{"compound": "fluorinated monoclinic HfO₂(1̄11) with a surface F density of 18.3 × 10¹⁴ cm⁻²", "system": "intact adsorbed ZrCp(NMe2)3, coverage 0.76 per nm²", "method": "r2SCAN on r2SCAN+rVV10 geometries", "remark": "the surface is metastable, as it has a lower form; partly dissociated, with a bond stretched by over 18%; a bond of the surface opens", "ΔE_vac relative to the adsorbate-free surface [eV]": -2.07}
{"compound": "α-cristobalite SiO₂(101) surface with 4.9 single silanol groups per nm²", "system": "adsorbed product of the step O-Sb(NMe2)2* + H → O-Sb(NMe2)* + HNMe2 (earlier: Sb(NMe2)3 binds at O-H and loses NMe2 as HNMe2), coverage 0.61 per nm²", "method": "r2SCAN on r2SCAN+rVV10 geometries", "remark": "the product may have lower forms", "ΔE_vac relative to the adsorbate-free surface [eV]": -0.28}